Calculations on the (11-20) surface of Zr2Ti2CN3 in R3m (7.8 Å film) with WC (remark: doubtful: it includes the strain energy of another functional's geometry) yield a surface energy of 3.10 J/m2. With r²SCAN, we obtain for a substitutional Sb impurity at the Sn site (Sb$_{\mathrm{Sn}}$) in Sn$_{3}$Zr$_{5}$P in P6$_{3}$/mcm (1 out of 12) a density of states within about 0.4 eV of the Fermi level of 0.466 states/eV per atom. Calculations on a neutral Ru-site vacancy (V$_{\mathrm{Ru}}$) in RuTiSr$_{2}$O$_{6}$ in Fm-3m (40-atom host supercell, chemical potentials taken from the elemental phases) with r2SCAN+D3(BJ)-ATM (remark: doubtful: it includes the strain energy of another functional's geometry) yield a formation energy of 5.62 eV. With PBEsol+SOC, we obtain for HfFeRhAl in F-43m a density of states within about 0.2 eV of the Fermi level of 0.107 states/eV per atom.